Q: What does DFT-LDA give for SnKRbCl6 [No. 82] (remark: doubtful: it includes the strain energy of another functional's geometry)?
A: The formation energy from the elements is -1.7 eV atom⁻¹.

Task: estimate the r2SCAN+rVV10 result for Bi2Mg4O [No. 139] (remark: doubtful: the gap is so narrow that the bands may be inverted).
Answer: electron effective mass m* 0.22 m₀

Task: estimate the PBE0 result for ordered In0.2Sc0.8N [No. 87] (+0.75% equibiaxial strain in (001)).
Answer: calculated VBM–CBM gap 2.7 eV

Task: estimate the HISS result for NaNbO3 [Pm-3m] (remark: doubtful).
Answer: hole effective mass mh* harmonically averaged over directions 1.403 m₀

Task: estimate the PET-OMat-S (machine-learned potential) result for Zr3HfLi2N6 [No. 8] (at a pressure of 4 GPa).
Answer: V/N 12 Å^3/atom

Task: estimate the r2SCAN+rVV10 result for Hg4Zn4S7Se [P3m1].
Answer: density 6.221 g cm⁻³, average nearest-neighbour interatomic distance 2.402 Å, cell length a 3.978 Å, unit cell dimension c 26.63 Å and ⟨dNN⟩ (Hg site, 3-fold coordination) 2.528 Å

Q: What does r2SCAN meta-GGA give for gamma-CuTi (+0.75% shear deformation between [001] and [100])?
A: The electronic DOS in a window of about ±0.2 eV centered on the Fermi energy is 0.582 states/eV per atom, the average Fermi velocity is 3.878 10⁵ m/s, the E_strain is 0.210 meV/atom and the σ_shear is 0.651 GPa.

Q: What does GGA-PBEsol give for AlLaC [No. 63]?
A: The electronic DOS in a window of about ±0.2 eV centered on the Fermi energy is 0.200 states/eV per atom.